Simulation summary

molybdenum(III) oxide in R3̄c, #167 (temperature: 300) was studied in Boltzmann equation in PET-MAD, on a structure that the potential relaxed and DFT didn't (remark: without scattering by electrons), where its MLIP-BTE ⟨κ_lat⟩ at 300 K equals 24.70 W/m·K, its κph at 300 K along the most thermally conductive direction, from the BTE using a machine learning potential (MLP) equals 25.58 W/m·K, its Boltzmann-transport lattice thermal conductivity κl along the poorest-conducting direction at 300 K from a machine-learned force field equals 24.26 W/m·K, its max/min LTC anisotropy at 300 K (MLIP-BTE) equals 1.05, its isotopically pure mean κL at 300 K (MLIP, BTE) equals 26.26 W/m·K and its phonon thermal conductivity along a at 300 K from the BTE with MLIP force constants equals 24.26 W/m·K.
indium monoselenide in R3m, #160 was studied in r²SCAN with the gap of HSE06, with independent particles, where its n_max at 1550 nm equals 3.02.
cubic zinc telluride was studied in a fit to the RPA's screening (on r²SCAN's bands), where its reciprocal screening length equals 1.16 Å⁻¹.
Within Boltzmann equation in r²SCAN+rVV10, with Ge's mass set to 207.2, Ge1 Se2 Sr1 in P2₁/c, #14 (temperature: 300, mass of: Ge, mass: 207.2) is found to have an off-diagonal share of the phonon thermal conductivity at 300 K from r2SCAN Boltzmann transport with one atomic species assigned a different mass of 7.09 %, a Γ_4ph/Γ_total of heat-carrying phonons at 300 K (r2SCAN, BTE, mass of one element changed) of 7.8 %, a Λ50 at 300 K (phonon BTE, r2SCAN, mass of one element changed) of 9.6 nm, a κL along a at 300 K (BTE, r2SCAN, one element's mass modified) of 1.94 W/m·K, a κl,b (300 K, BTE, r2SCAN, mass substitution on one element) of 1.21 W/m·K and a lattice thermal conductivity along the c axis at 300 K (BTE, r2SCAN, one element's mass modified) of 2.60 W/m·K.